## (0001)-oriented β-Si3N4 with surface concentrations of 6.0 × 10¹⁴ NH2/cm² and 6.0 × 10¹⁴ NH/cm², C atom (in C6H18N3Si; bonded to 3 H and N; one of 6 alike) of the adsorbed product of the step N-H* + SiH(NMe2)3 → N-Si(NMe2)3* + H2, areal coverage of 0.67 per square nanometer
r²SCAN ΔSCF on r²SCAN+rVV10 geometries results
remark: not checked against measurements; the product may have lower forms
C 1s core-level shift (CLS) referenced to C with 3 H and one N as bonded neighbors in the free tris(dimethylamino)silane (3DMAS) molecule: -1.09 eV
ΔBE_initial(C 1s) vs. C bonded to 3 H and N in SiH(NMe2)3(g): -0.28 eV
final-state component of the C 1s XPS shift relative to C with 3 H and N neighbors in gaseous tris(dimethylamino)silane: -0.81 eV

## α-cristobalite SiO2(101) with 4.9 single silanols per nm², C atom (bonded to 3 H and Al; one of 4 alike) of intact adsorbed [AlMe2Cl]2, coverage 0.61 per nm²
HSE06 ΔSCF on r²SCAN+rVV10 geometries results
remark: not checked against measurements; partly dissociated, with a bond stretched by over 18%
core-level C 1s binding-energy shift (relative to C bonded to 3 H and Al in gaseous [AlMe2Cl]2): -0.71 eV